{"compound": "ordered Hf0.5Zr0.5O2", "space_group": "Pc, No. 7", "system": "Al–H complex (Al(Zr)–H(i)), net spin 0 μB at charge 0 and 1 μB at charge -1", "method": "DFT-HSE06", "remark": "one charge is never the lowest (negative U); from an extrapolated curve; such barriers missed their lab check, and real ones can be far lower", "ΔE_b for electron capture, q = 0 (classical, from potential energy curves along the configuration coordinate) [eV]": 0.14, "electron capture barrier from Marcus theory (initial charge state 0) [eV]": 0.15}
{"compound": "bare tetragonal SrTiO3(001), TiO2-ended", "system": "ordered monolayer of the carboxylic acid C11H5F17O2 (R-COOH → RCOO* + H*, R = 1H,1H,2H,2H-perfluorodecyl, H* on a surface anion), 3.3 molecules per nm², 1 per cell", "method": "rev-vdW-DF2", "remark": "not checked against measurements", "energy change per molecule on reaction of the gas with the uncoated surface (negative if energy is released) [eV]": -2.76, "ΔE_rxn per unit area (vs uncoated surface + gas, negative if exothermic) [eV/nm²]": -9.1}
{"compound": "(0001) surface of β-Si3N4 terminated by NH2 (6.0 nm⁻²) and NH (6.0 nm⁻²)", "system": "etch step (*N)2(*NH)Si(OH) + H2O(g) + NH3(g) → (*N)2Si(OH)2···*NH2 + NH3(g) (H2O adding across the Si-N back bond (to *NH), with NH3 as the proton's relay), 1.50 nm² cell", "method": "HSE06-D3(BJ)//r2SCAN+rVV10 with a ωB97M-V cluster correction", "remark": "not checked against measurements", "total binding energy of the two coadsorbed reactants relative to the free molecules and surface (negative if bound) [eV]": -0.87, "overall reaction energy (isolated reactants to isolated products) [eV]": 1.25, "reaction energy from separated reactants to adsorbed products [eV]": 0.81}
{"compound": "cubic PtAl2", "space_group": "Fm-3m, No. 225", "system": "Ag-for-Pt substitution (Ag(Pt))", "method": "DFT-r2SCAN", "remark": "not checked against measurements", "heat of solution of silver (references: bulk Ag and bulk Pt) [eV]": 2.79}
{"compound": "the gas-phase reaction Mo(N(CH3)2)4 + cyclo[OSiH2OSiH2] → Mo(OSiH2OSiH2N(CH3)2)(N(CH3)2)3", "system": "second reactant: a molecular model of a siloxane ring of two Si; surface modeled: silica", "method": "transition-state theory with Eckart tunneling on ωB97M-V//ωB97X-D3(BJ)", "remark": "not checked against measurements; part of the path wasn't followed, so the barrier may be higher; overstated, as the saddle lies below the reactants", "log10 of the high-pressure-limit rate constant (cm³ molecule⁻¹ s⁻¹) at 100 °C": -9.6, "log10 of the high-pressure-limit rate constant (cm³ molecule⁻¹ s⁻¹) at 200 °C": -9.6, "log10 of the high-pressure-limit rate constant (cm³ molecule⁻¹ s⁻¹) at 300 °C": -10.0, "log10 of the high-pressure-limit rate constant (cm³ molecule⁻¹ s⁻¹) at 400 °C": -10.7}
{"compound": "Cl-adsorbed ZrN(100) (θ = 4.8 Cl/nm², initially adsorbate-free surface)", "system": "0.84 nm² cell", "method": "r2SCAN+rVV10", "remark": "from a provisional projection", "average Zr-N back-bond ICOHP before surface modification (bonds that stay intact, surface Zr that receives 1 added Cl) [eV]": -3.69, "⟨ICOHP⟩ of intact Zr–N backbonds, after modification, surface Zr with 1 added Cl [eV]": -3.27}
{"compound": "individual platinum atom adsorbed on the (0001) surface of ruthenium under an equibiaxial compressive strain of 3%", "method": "r2SCAN+rVV10", "distance to the closest Ru atom at the energetically most favorable site [Å]": 2.54, "h_ad at the global-minimum site (zero at the clean surface's outermost atom) [Å]": 2.03, "QTAIM (Bader) charge at the minimum-energy site [e]": -0.37, "abs(m_s) of the adatom from Hirshfeld partitioning, lowest-energy adsorption site [μB]": 0.00, "hcp-hollow energy minus fcc-hollow energy [eV]": -0.112}
{"compound": "nitrogen-doped 4H-SiC (P6_3mc) with [N_Si] = 3.8×10²⁰ cm⁻³ (0.781% of that sublattice)", "system": "periodic array of neutral dopants, site beside 4 C (quasi-cubic), at the undoped r2SCAN lattice, site symmetry m, no spin-orbit coupling", "method": "LAK on r2SCAN geometries", "remark": "not checked against measurements; another form is close in energy, and other methods may prefer it; other states lie between the host-like edges", "theoretical Δ(E_C − E_V) on doping for the host-like band edges [eV]": 0.006}
{"compound": "CH3N(CH3)CH2CH2NCH3* → CH3N(CH3)CH2CH2NCH2* + H* on the Al-terminated Ni2Al3(10-11) surface", "method": "r2SCAN+rVV10//rev-vdW-DF2", "remark": "not checked against measurements", "energy change of the surface reaction, each species adsorbed on its own [eV]": -0.12}
{"compound": "the reactant complex of the gas-phase oxidative addition CoCl2 + SiH2Cl2 → CoH(SiHCl2)Cl2", "system": "quartet", "method": "ωB97X-D3(BJ)", "ΔS(298 K, 1 bar) relative to separated reactants [J/(mol K)]": -132.7, "cobalt–chlorine interatomic distance for the additional bond joining the reactants [Å]": 2.45, "Mayer bond order of the additional Co–Cl bond between the two reactants": 0.38, "sum of Hirshfeld charges on the atoms of the first reactant [e]": -0.16, "net spin population on the first reactant fragment": 2.94}
{"compound": "clean silicon (111) surface with a 2×2 array of adatoms", "system": "reaction Sb(CH3)3(g) → Sb(CH3)2* + CH3* (dissociative adsorption; Sb(CH3)2 goes to the Si rest atom and CH3 to the Si adatom) at an adatom and the nearest rest atom (bare Si and bare Si), 1.54 nm² cell", "method": "r2SCAN+rVV10", "ZPE contribution to the saddle-point energy relative to the separated reactants [eV]": -0.03, "change in the product's energy relative to the separated reactants on including ZPE [eV]": 0.04}
{"compound": "decomposition of surface-bound RhCl(PF3)2 to surface-bound Rh(PF3)2 and Cl on Rh(211) with 7.9 coadsorbed CH3 per nm²", "system": "1.78 nm² cell", "method": "optB88-vdW//rev-vdW-DF2", "remark": "the same calculation in rev-vdW-DF2 missed its lab check on clean surfaces' barriers; the barrier may be too high, as the path starts above the reactants' lowest state; the saddle has no imaginary mode on a rigid slab; the layer rearranges into a higher form than its reference, and a lower one may exist; the search may have missed a lower arrangement of the layer", "transition-state energy referenced to the vapor-phase reactant [eV]": -0.20}
{"compound": "hydroxylated monoclinic HfO2(001), with 7.6 bridging OH per nm²", "system": "reaction O-H* + (O)2SiCl2* → (O)3SiCl* + HCl (later ligand exchange; following O-H* + SiCl4 → O-SiCl3* + HCl and then O-H* + O-SiCl3* → (O)2SiCl2* + HCl; the grafted Si is bonded to three O of the surface), 1.06 nm² cell", "method": "r2SCAN+rVV10", "remark": "the saddle covers only part of the step; the saddle may be that of another motion; so low a frequency is only rough", "lower limit on ν_i of the TS imaginary mode [cm-1]": 31}
{"compound": "amorphous oxide of Ga and Zn in the atomic ratio 1:1", "system": "Ga atom (bonded to 4 O; 3.85 Å from the defect) (the lower in coupling of 2 such) at an O vacancy (charge +2; the missing O was bonded to 1 Ga and 3 Zn; nearest metals Ga at 2.1 Å, Zn at 2.7 Å, Zn at 2.8 Å, Zn at 2.9 Å and Ga at 3.2 Å)", "method": "LAK on r2SCAN geometries", "remark": "such values missed their lab check; a learned potential made the glass; includes a lasting rearrangement of the glass", "gallium-71 quadrupolar coupling C_Q [MHz]": -16.6}
{"compound": "hexagonal NbSi2", "space_group": "P6_222, No. 180", "system": "free-standing (10-11) nanofilm (thickness 1.13 nm), 29 atomic layers, both faces Si-terminated and cut 0.67 Å above the next Si layer", "method": "RPBE on rescaled r2SCAN geometries", "remark": "not checked against measurements; partly reconstructed from the ideal cut", "excess energy with respect to bulk at 0 K with diamond-cubic silicon as the reference for surplus atoms [eV atom⁻¹]": 0.296, "surface energy per nominal area at 0 K (excess atoms referenced to diamond-cubic Si) [J/m2]": 1.81}
{"compound": "the aqueous oxidation of the Si-Si bond of SiH-Si at a corner of a ten-atom cage cut from silicon and capped with H, as on a (111) face (a cluster model of silicon) by H2O2 with NH3", "system": "3 further explicit waters, etchant at 1 mol/L, its parts already together, multistep oxidation", "method": "ωB97M-V/C-PCM//B3LYP-D4", "remark": "this method missed its lab check; the change with temperature is unreliable", "log10 of the pseudo-first-order Eyring rate constant per bond in s⁻¹ at 80 °C and 1 mol/L preassociated etchant": -0.6}
{"compound": "amorphous oxide of In and Ga in the atomic ratio 3:1", "system": "O atom (neighbours Ga at 1.93 Å (which has 4 O), In at 2.11 Å (5 O), In at 2.21 Å (6 O), In at 2.24 Å (6 O)), defect-free, quenched sample 5, 1 eV broadening, energy scale calibrated to ZnO's measured peak", "method": "r2SCAN with half a core hole", "remark": "such values missed their lab check; a learned potential made the glass", "photon energy at which the O K-edge absorption cross section first reaches 0.25 Mb [eV]": 532.24, "E_centroid (O K-edge XAS, 528–548 eV) [eV]": 538.55, "position of the 1st of 2 absorption peaks at the O K edge [eV]": 534.3, "energy position of oxygen K-edge XANES peak 2 of 2 [eV]": 538.9}
{"compound": "diffusion of the pair of substitutional Cl and a vacancy on Al sites along the Σ3 (112)[1-10] symmetric tilt grain boundary in CsCl-type RhAl", "method": "DFT-PBEsol", "remark": "not checked against measurements", "energy of the defect at the boundary minus that of the same defect in bulk RhAl [eV]": -1.13}
{"compound": "amorphous oxide of In and Ga in the atomic ratio 1:5", "system": "Ga atom (bonded to 4 O; 3.70 Å from the defect) at interstitial H (charge -1; as H on metal; nearest metals Ga at 1.6 Å, Ga at 2.9 Å, In at 3.4 Å, In at 3.4 Å and Ga at 3.5 Å)", "method": "HSE06 on r2SCAN geometries", "remark": "such values missed their lab check; a learned potential made the glass; usually not the lowest form at this charge", "gallium-71 quadrupolar coupling C_Q [MHz]": 11.8}
{"compound": "hydroxylated (111) surface of bixbyite-type Y2O3 with a bridging OH coverage of 3.1 nm⁻²", "system": "C atom (in C5HF6O2; bonded to 3 F and C; one of 2 alike) of reacted hexafluoroacetylacetone (enol) (split into C5HF6O2 (on Y) and H (on O)), coverage 0.52 per nm²", "method": "r2SCAN+rVV10", "remark": "other products may be lower", "shortest C–F bond length [Å]": 1.34, "C-F bond length (max) [Å]": 1.35, "carbon–carbon bond length [Å]": 1.54, "height above the topmost non-hydrogen atom of the adsorbate-free surface [Å]": 2.5}
{"compound": "magnesium cluster (n = 4) on a monolayer MoSe2 support", "system": "unreacted with the surface", "method": "r2SCAN+rVV10", "remark": "this method missed its lab check; a larger cell may hold a lower, longer shape", "energy change on going from the flat-lying to the heaped or upright form [eV]": 0.03}
{"compound": "chlorinated α-Al2O3(0001), with 5.1 terminal Cl and 5.1 bridging OH per nm²", "system": "reaction O-H* + SiH2Cl2 → O-SiH2Cl* + HCl (first ligand exchange), 1.37 nm² cell", "method": "transition-state theory on RPBE//r2SCAN+rVV10", "remark": "r2SCAN+rVV10 missed its lab check on barriers", "log_10 r for barrier crossing from the gas phase (r in s⁻¹ per unoccupied site, p = 1 Torr, T = 100 °C)": -44.5, "log_10 r for barrier crossing from the gas phase (r in s⁻¹ per unoccupied site, p = 1 Torr, T = 200 °C)": -35.1, "log_10 r for barrier crossing from the gas phase (r in s⁻¹ per unoccupied site, p = 1 Torr, T = 300 °C)": -28.9, "log_10 r for barrier crossing from the gas phase (r in s⁻¹ per unoccupied site, p = 1 Torr, T = 400 °C)": -24.6}
{"compound": "a-ZnSnO3", "system": "reaction Sn-O + H2 → Sn-H + H-O of one molecule with one Sn-O bond, at one 2.11 Å bond picked for a low transition state, with the attacked Sn bonded to 6 O, and the leaving O to 1 Zn and 2 Sn at angles of 116° and 133° to the bond", "method": "r2SCAN+rVV10", "remark": "this method missed its lab check on reaction energies; a learned potential made the glass; other bonds change too; the search is unsure in glasses with a metal; reducing the cations instead may be far more favourable; the molecule falls apart with no barrier; includes a lasting rearrangement of the glass", "reaction energy relative to the gas-phase molecule and the pristine glass (negative = exothermic) [eV]": 0.33}
{"compound": "zinc-blende GaAs", "space_group": "F-43m", "system": "N on As's site next to interstitial H, charge 0, spin 1/2, about C3v symmetry, nucleus: As with 4 Ga at 2.45 to 2.46 Å, 10.3 Å from the atom with the most spin, mean of 3 alike", "method": "PBEsol on HSE06 geometries", "quadrupole coupling constant e²qQ/h of ⁷⁵As [MHz]": 2.06, "site spin magnetisation (Voronoi-cell integration) [electrons]": 0.003}
{"compound": "cubic ordered ZnSe0.25S0.75", "space_group": "P-43m, No. 215", "system": "Er-for-Zn substitution (Er(Zn)), an ordered alloy", "method": "r2SCAN with HSE06 band edges", "remark": "a charge may not be stable; a further charge may be stable; this method missed its lab check", "lowest value of q among the stable charge states [e]": -1}
{"compound": "Ruddlesden-Popper Ca5Zr4O13", "system": "stress-free, space group Cmc21, the ideal Ruddlesden-Popper cell's axes a ≤ b", "method": "DFT (LDA)", "remark": "not checked against measurements", "mean interoctahedral B–X–B bond angle [°]": 144.3, "maximum deviation from 90° of the angles between lattice vectors [°]": 2.0}
{"compound": "GaN", "space_group": "P63mc", "system": "Ga vacancy at the perfect basal screw dislocation, Burgers vector 1/3⟨11-20⟩, line along ⟨11-20⟩, core structure: shuffle set, in the middle of a six-membered ring, one defect per 12.7 Å of line", "method": "HSE06 on r2SCAN geometries", "remark": "the same calculation in r2SCAN missed its lab check in Si; the core shifts or is rebuilt, so it depends on the defects' spacing", "binding energy to the dislocation (positive = attractive) at a Fermi level 0.16 eV above the VBM [eV]": 4.73, "binding energy to the dislocation (positive = attractive) at a Fermi level 2.98 eV above the VBM [eV]": 2.09}
{"compound": "one C atom on free-standing monolayer h-BN with a six-atom hole (one ring)", "method": "r2SCAN+rVV10", "remark": "barely checked against measurements", "E_ads at the preferred site (vs. isolated atom, > 0 if bound) [eV]": 6.29, "change in adsorption energy from the pristine sheet to the deepest site, negative if more strongly bound [eV]": -5.23}
{"compound": "amorphous Ga2O3", "system": "O atom (bonded to 3 Ga; 2.51 Å from the defect) at an O vacancy with one H 3.0 Å away (charge -1; as H on metal; the missing O was bonded to 3 Ga; the metals nearest to the vacant site are Ga at 1.0 Å, Ga at 1.8 Å, Ga at 2.5 Å, Ga at 3.0 Å and Ga at 3.2 Å)", "method": "DFT-r2SCAN", "remark": "not checked against measurements; a learned potential made the glass; metals trap two of the electrons; includes a lasting rearrangement of the glass; without the cell's charged background, about 0.2 eV higher per unit of positive charge; with the core hole its sign may differ", "O 1s XPS binding energy shift (initial-state approximation) referenced to the mean of all O sites in the defect-free film [eV]": 0.32, "initial-state oxygen 1s core-electron binding energy minus that of the same atom without the defect [eV]": 0.28}
{"compound": "aqueous conversion of [Zr(C6H5O7)(H2O)5]⁺ (square antiprismatic, singlet, ligand bound by 1 alcohol O and 2 carboxyl O, protonated at carboxyl O) to [Zr(C6H5O7)(H2O)4]⁺ (capped trigonal prismatic, singlet, ligand bound by 1 alcohol O and 2 carboxyl O, protonated at carboxyl O)", "system": "balanced by liquid water; ligand, in any protonation state: citrate", "method": "r2SCAN-D4/SMD//B3LYP-D4 with no outer waters", "remark": "not checked against measurements", "standard-state Gibbs free energy change (25 °C) [kJ/mol]": 8.5}
{"compound": "amorphous oxide of In and Ga in the atomic ratio 1:2", "system": "O atom (neighbours Ga at 1.83 Å (which has 4 O), In at 2.12 Å (5 O), In at 2.26 Å (6 O)), defect-free, quenched sample 5, 1 eV broadening, energy scale calibrated to ZnO's measured peak", "method": "r2SCAN with half a core hole", "remark": "such values missed their lab check; a learned potential made the glass", "photon energy at which the O K-edge absorption cross section first reaches 0.25 Mb [eV]": 532.07, "E_centroid (O K-edge XAS, 528–548 eV) [eV]": 538.28, "position of the 1st of 2 absorption peaks at the O K edge [eV]": 534.5, "energy position of oxygen K-edge XANES peak 2 of 2 [eV]": 537.0}
{"compound": "ZrAl3", "space_group": "I4/mmm", "system": "D023 structure, in tension along [100], other stresses relaxed", "method": "DFT-r2SCAN", "strain perpendicular to both the pulling direction and [010] at 1% axial extension [%]": -0.1, "strain perpendicular to both the pulling direction and [010] at 2.5% axial extension [%]": -0.3, "strain perpendicular to both the pulling direction and [010] at 5% axial extension [%]": -0.6, "strain perpendicular to both the pulling direction and [010] at 7.5% axial extension [%]": -0.8, "strain perpendicular to both the pulling direction and [010] at 10% axial extension [%]": -1.0}